DFT results

Cs2NiF6 (space group Fm-3m) / r2SCAN / formation energy from the elements: -2.50 eV/atom
LaPaS4 (space group R-3m) / r2SCAN / formation energy from the elements: -2.14 eV/atom
SbSiTe3 (space group R-3) / r²SCAN+D4 / formation energy from the elements: -0.14 eV/atom
Zn2Ge3O8 (space group P6_3mc) / r²SCAN+U / formation energy from the elements: -1.83 eV/atom
As4Se3 (space group Pnma) / r²SCAN+D4 / formation energy from the elements: -0.08 eV/atom
VTe5 (space group Cmcm) / r²SCAN+rVV10 / formation energy from the elements: -0.20 eV/atom
K2VS2F (space group P-3m1) / r2SCAN / formation energy from the elements: -1.86 eV/atom
Ba2W3O10 (space group C2/m) / r²SCAN+rVV10 / formation energy from the elements: -2.72 eV/atom